Computed values

CsCl-type cobalt monosilicide (Pm-3m) by PBEsol => mean density of states in a window of roughly ±0.4 eV centred on EF 0.689 states/eV per atom, spin polarisation of the electronic states near the Fermi level -36.45 %, maximum site-projected spin moment 0.502 μB
tetragonal LaRuRhAs2 (I-4m2), neutral vacant La site (Va_La), 25-atom cell by HSE06 => mean density of states in a window of roughly ±0.4 eV centred on EF 0.355 states/eV per atom
orthorhombic PdCu2Se4 (Imma) by HSEsol => mean density of states in a window of roughly ±0.4 eV centred on EF 0.454 states/eV per atom
tetragonal CsRu2As2 (I4/mmm), neutral O interstitial (O_i), 25-atom cell by HSE06 => mean density of states in a window of roughly ±0.4 eV centred on EF 0.463 states/eV per atom
monoclinic Ta2Nb4MoW5 (Cm) by PBEsol => mean density of states in a window of roughly ±0.4 eV centred on EF 0.706 states/eV per atom, mixing energy relative to TaNb2Mo3 and TaNb2W3 in the P2/m structure -0.686 meV/atom
hexagonal Ba2AgAuSb2 (P-6m2), substitutional Sn on the Sb site (Sn_Sb) (next to 3 Ag), 1 in 8 by optB88-vdW => mean density of states in a window of roughly ±0.4 eV centred on EF 0.266 states/eV per atom
hexagonal Nb6CuAs2 (P-62m) by MS-PBEl => mean density of states in a window of roughly ±0.4 eV centred on EF 0.797 states/eV per atom
monoclinic Pd2Au7CuSn6 (Pm), substitutional Ag on the Au site (Ag_Au) (site 5 of 7), 7.14% Ag by r2SCAN+D3(BJ) (remark: doubtful: the cells may differ in a second way, such as a distortion that only some of them made, so their differences needn't come from the stated change) => mean density of states in a window of roughly ±0.4 eV centred on EF 0.318 states/eV per atom